Simulation summary

CaMn3O(PO4)3 in P21/m (at 600 K) was studied in r2SCAN+U, where its κ_ph equals 1.6 W/m·K, its monoisotopic lattice thermal conductivity equals 1.6 W/m·K, its phonon thermal conductivity for a grain size of 100 nm equals 1.5 W/m·K, its phonon thermal diffusivity equals 0.50 mm²/s, its heat capacity at constant volume (C_v) equals 3.11 MJ/(m³ K) and its anharmonic phonon linewidth as a percentage of phonon frequency (weighted by heat capacity) equals 7.6.

triclinic Ag2CdZn3Ga2S8 in P1 (temperature: 300 K) was studied in r2SCAN meta-GGA, where its κ_ph equals 3.1 W/m·K, its monoisotopic lattice thermal conductivity equals 3.1 W/m·K, its phonon thermal conductivity for a grain size of 100 nm equals 1.5 W/m·K, its phonon thermal diffusivity equals 1.7 mm²/s, its heat capacity at constant volume (C_v) equals 1.78 MJ/(m³ K) and its anharmonic phonon linewidth as a percentage of phonon frequency (weighted by heat capacity) equals 1.9.